Computed values

At the CCSD(T)//ωB97X-D3(BJ) level, the gas-phase DEA reaction MnBr(CO)3 + e⁻ → Mn(CO)3 + Br⁻ (remark: not checked against measurements; some of this molecule's thresholds have a large triples correction; spin-contaminated) shows a thermochemical threshold at 0 K of 0.72 eV. At the HSE06 on r²SCAN geometries level, an O atom (bonded to 1 In, 1 Ga and 2 Zn; 2.94 Å from the defect) at interstitial H (charge +1; as a hydroxyl; nearest metals Zn at 2.3 Å, Zn at 2.4 Å, Ga at 2.5 Å, Zn at 2.6 Å and Ga at 2.7 Å) in amorphous In-Ga-Zn-O (In:Ga:Zn = 1:3:6) (remark: such values missed their lab check; a learned potential made the glass; the sign means little, as η is near 1) shows a ¹⁷O NMR quadrupolar coupling parameter C_Q of -2.94 MHz. According to transition-state theory on PBEsol, an isolated Nb adatom at the B-type step (triangular microfacet) on Pd(111) (remark: the same calculation in r2SCAN+rVV10 missed its lab check on barriers; the adatom is metastable, as it's lower once it enters or rearranges the surface; the program warned about an electronic state) has a jump rate per path over the step edge to the lower terrace at 25 °C of 2.9e-12 s⁻¹, a jump rate per path over the step edge to the lower terrace at 100 °C of 2e-07 s⁻¹, a jump rate per path over the step edge to the lower terrace at 250 °C of 0.064 s⁻¹ and a jump rate per path over the step edge to the lower terrace at 400 °C of 72 s⁻¹. According to ωB97X-D3(BJ), the gas-phase ligand-exchange TS for TiI4 + Ga(CH3)3 → Ti(CH3)I3 + Ga(CH3)2I (singlet path, step 2 of 2) has a r(Ti–I) of the scissile bond of 2.90 Å, a Mayer bond order (MBO) of the Ti–I bond cleaved during the reaction of 0.53, a r(Ga–C) of the scissile bond of 2.67 Å, a Mayer bond order (MBO) of the Ga–C bond cleaved during the reaction of 0.14, a d(Ti–C) for the bond formed by the reaction of 2.11 Å and a Mayer bond order of the Ti–C bond formed in the reaction of 1.07. At the transition-state theory on HSE06-D3(BJ)//r²SCAN+rVV10 level, the reaction F* + H* → HF(g) (recombinative desorption) at the two atoms of one dimer (Ge-F and Sn-H) on otherwise H-terminated Ge(001)-(2×1) (surface supercell of 2.56 nm²) (remark: r2SCAN+rVV10 missed its lab check on barriers) shows a log10 of the rate coefficient for crossing the barrier, in s⁻¹, at 300 °C of -2.0, a log10 of the rate coefficient for crossing the barrier, in s⁻¹, at 400 °C of 0.3 and a log10 of the rate coefficient for crossing the barrier, in s⁻¹, at 500 °C of 1.9. According to r²SCAN+rVV10, the reaction O-H* + AlEt3 → O-AlEt2* + C2H6 (first ligand exchange) on a-InGaZnO<sub>4</sub> (6.9 OH/nm²) (simulation cell of area 1.16 nm²) (remark: not checked against measurements; one patch of a glass that a learned potential made) has a ΔE<sub>ads</sub> of the pre-reaction complex (negative when bound) of -2.12 eV, a reaction energy with reactants and products at infinite separation of -3.28 eV, an energy change on going from infinitely separated reactants to surface-bound products, before any desorb of -3.69 eV and an energy cost of releasing the product molecule from the surface into the gas phase of 0.42 eV. According to harmonic transition-state theory on r²SCAN+rVV10//rev-vdW-DF2, CH<sub>3</sub>CH(C)NCHCNC(CH)CH<sub>2</sub>* → CH<sub>3</sub>CH(C)NCHCNCCH<sub>2</sub>* + CH* on Ni(111) (remark: the same calculation in rev-vdW-DF2 missed its lab check on barriers) has a log₁₀ of the forward rate constant k<sub>f</sub> (s⁻¹) at 200 °C of 8.0, a log₁₀ of the forward rate constant k<sub>f</sub> (s⁻¹) at 300 °C of 8.9, a log₁₀ of the forward rate constant k<sub>f</sub> (s⁻¹) at 400 °C of 9.5 and a log10 of the reverse rate constant in s⁻¹ at 300 °C, per site at unit coverages of 11.2. According to BEEF-vdW on rev-vdW-DF2 geometries, an ordered monolayer of the carboxylic acid C7HF5O2 (R-COOH → RCOO* + ½ H2, R = pentafluorophenyl) on adsorbate-free Ru(0001) surface (grafting density 3.97 molecules/nm², 2 per simulation cell) (remark: not checked against measurements) has a per-molecule reaction energy ΔE<sub>r</sub> (from the uncoated surface and gaseous reactant, ΔE<sub>r</sub> < 0 favorable) of -1.55 eV and a bare-surface work function Φ<sub>0</sub> of 5.23 eV. At the LAK on r²SCAN geometries level, a Ga atom (bonded to 5 O at 1.84 to 2.15 Å) in a-Ga<sub>2</sub>O<sub>3</sub> (defect-free, melt-quenched sample 6) (remark: such values missed their lab check; a learned potential made the glass) shows a ⁷¹Ga quadrupolar coupling constant C_Q of -20.9 MHz. According to rev-vdW-DF2, splitting of chemisorbed CH<sub>3</sub>CC into adsorbed CH<sub>2</sub>CC and a hydrogen adatom on Al-terminated NiAl(100) (remark: this method missed its lab check) has an activation barrier relative to the adsorbed reactant of 1.20 eV. At the optB88-vdW on rev-vdW-DF2 geometries level, an ordered monolayer of the phosphonic acid C11H26NO3P (R-PO(OH)2 → RPO3H* + ½ H2, R = 11-aminoundecyl) on adsorbate-free Al(111) surface (grafting density 4.15 molecules/nm², 2 per simulation cell) (remark: not checked against measurements; a thicker slab binds a little more weakly) shows a per-molecule reaction energy ΔE<sub>r</sub> (from the uncoated surface and gaseous reactant, ΔE<sub>r</sub> < 0 favorable) of -4.00 eV. At the DD-PBE0 on HSE06 geometries level, Hf on Si's site next to interstitial Cu in alpha-quartz SiO2 in P3221 (charge +2, spin 1/2, about C1 symmetry, nucleus: Si with 4 O at 1.57 to 1.68 Å, 2.77 Å from the atom with the most spin) shows a Voronoi spin population of the atom of 0.000 electrons. According to rev-vdW-DF2, Ti(N(CH3)2)3Cp adsorbed on Si-terminated C54-TiSi2(111) precovered with 2.8 (Cp) per nm² (A = 1.82 nm²) (remark: this method missed its lab check on clean surfaces; it binds differently on the clean surface) has an adsorption energy relative to that on the clean surface (positive = destabilized) of 0.55 eV. According to r2SCAN, Ar at an interstitial site (Ar<sub>i</sub>) in TaC in Fm-3m (stablest site, Ar sits on C site and the ousted C moves off-lattice, Ar surrounded by 6 C and 6 Ta atoms, host C shifted off lattice sites) has a net Bader charge of argon of -0.25 e and a QTAIM atomic basin volume of Ar of 13.4 Å3. According to HSE06 on r²SCAN+rVV10 geometries, Hf,C-codoped wurtzite AlN with 2.08% of the cation sites occupied by Hf and 2.08% of the anion sites by C (unstressed, disorder represented by a single Al<sub>47</sub>HfCN<sub>47</sub> quasirandom cell) (remark: this method missed its lab check) has a calculated band gap (counting any defect levels) of 5.10 eV. At the r²SCAN+rVV10 on rev-vdW-DF2 geometries level, an ordered monolayer of the sulfonic acid C10H5F17O3S (R-SO3H → RSO3* + H*, R = 1H,1H,2H,2H-perfluorodecyl, H* on a surface anion) on uncovered (110) surface of TiO<sub>2</sub> with the rutile structure (remark: this kind of calculation missed its lab check; sensitive to the slab's thickness) shows a most favourable monolayer density in terms of energy per molecule (of 2.09, 2.61 and 3.49) of 2.09 molecules/nm². According to binary-encounter-Bethe (BEB) theory on Hartree-Fock orbitals with an ωB97M-V threshold, gaseous Se(NEt2)(OH) (name: (diethylamido)(hydroxo)selenium) (remark: not checked against measurements) has a total electron-impact ionization cross section Q<sub>ion</sub>(70 eV) of 18.1 Å², a total electron-impact ionization cross section Q<sub>ion</sub>(100 eV) of 17.7 Å², a total electron-impact ionization cross section Q<sub>ion</sub>(200 eV) of 14.1 Å², a total electron-impact ionization cross section Q<sub>ion</sub>(500 eV) of 8.32 Å² and a total electron-impact ionization cross section Q<sub>ion</sub>(1000 eV) of 5.04 Å². At the r2SCAN level, a Ga atom (bonded to 4 O; 3.36 Å from the defect) at an O vacancy holding one H (charge +1; as H on metal; the missing O was bonded to 2 Ga and 1 Zn; nearest metals Ga at 2.1 Å, Zn at 2.4 Å, Ga at 2.5 Å, Ga at 2.6 Å and Zn at 3.2 Å) in amorphous gallium-zinc oxide (2:1 Ga:Zn) (remark: such values missed their lab check; a learned potential made the glass) shows a ⁷¹Ga quadrupolar coupling constant C_Q of -14.1 MHz and an EFG tensor asymmetry of 0.53. At the LAK with a full core hole on r²SCAN geometries level, an O atom (of a hydroxyl; neighbours Ga at 1.87 Å (which has 4 O), Ga at 2.15 Å (5 O), In at 2.34 Å (6 O); H at 0.995 Å; 1.0 Å from the defect) at interstitial H (charge +1; as a hydroxyl; nearest metals Ga at 2.2 Å, Zn at 2.4 Å, Ga at 2.7 Å, In at 2.8 Å and In at 2.9 Å) in amorphous In-Ga-Zn-O (In:Ga:Zn = 1:4:1) (remark: such values missed their lab check; a learned potential made the glass) shows an O K-edge XANES onset shift (same atom, with defect minus without) of 2.03 eV and an O K-edge absorption centroid shift relative to the same atom without the defect of 1.00 eV. At the TASK on r²SCAN+rVV10 geometries level, W-doped 2H-MoS<sub>2</sub> (P63/mmc) with 4.17% of Mo sites substituted (7.7×10²⁰ cm⁻³) (bulk layered compound, periodic impurities in the neutral charge state, lattice vectors from r2SCAN+rVV10 before doping, SOC off) (remark: not checked against measurements) shows an E<sub>V</sub>(doped) − E<sub>V</sub>(undoped) with the host cores aligned of 0.002 eV, a remaining spectral weight at the top of the valence band of 100 %, a projection of the VBM state onto W of 2.0 %, a doping-induced conduction band edge shift (aligned at the host cores) of 0.010 eV, a retained spectral weight at the conduction band minimum (CBM) of 88 % and a tungsten character of the conduction band edge of 1.2 %. According to PBEsol, a 4-atom Al cluster on TiN(111) terminated by a complete F layer at the positions of the next N layer (most stable cluster geometry obtained, surface reaction not included) (remark: the same calculation in r2SCAN+rVV10 missed its lab check; rests on an intact structure that is metastable against reacting with the surface; an idealized termination) has a formation energy per atom relative to the bulk metal of 1.99 eV, an E<sub>bind</sub> per atom, free-atom reference (positive = stable) of 1.82 eV and a fragmentation energy, N → 2 + 2 atoms, both fragments adsorbed of 2.42 eV. At the optB88-vdW//rev-vdW-DF2 level, the dissociation of adsorbed CH<sub>3</sub>OH into adsorbed CH<sub>2</sub>OH and H on Cl-precovered Mo(110) (5.3 Cl atoms per nm²) (A = 1.12 nm²) (remark: not checked against measurements; the layer rearranges into a higher form than its reference, and a lower one may exist) shows a reaction energy with each species adsorbed separately of 0.12 eV. At the HSE06 level, the C-B pair (C<sub>Si</sub>–B<sub>Si</sub>) in 3C-SiC in F-43m (3C polytype, charge 0, spin 1/2, about Cs symmetry, nucleus: C with 4 C at 1.57 to 1.68 Å, part of the defect, 1.57 Å from the atom with the most spin) shows a principal ¹³C hyperfine coupling constant of smallest magnitude of -22.4 MHz, an intermediate-magnitude principal value of the ¹³C hyperfine tensor of -24.1 MHz, a principal ¹³C hyperfine coupling constant of largest magnitude of -24.9 MHz and a core contribution to A<sub>iso</sub>(¹³C) of 2.71 MHz. At the RPBE on rescaled r²SCAN geometries level, an extra O atom in amorphous Ta39Al14N47 (in one cell, at the most stable site, with nearby atoms Al 1.82, Ta 2.08, Ta 2.15, Ta 2.17 Å away, without zero-point energy) (remark: not checked against measurements; the glass itself settled at a site, which makes this unsure; a most stable site has a host atom moved to another place, and a lower one may have been missed; a learned potential made the glass) shows an energy of solution per solute atom at the most favorable site with respect to gas-phase triplet O<sub>2</sub> of -3.98 eV.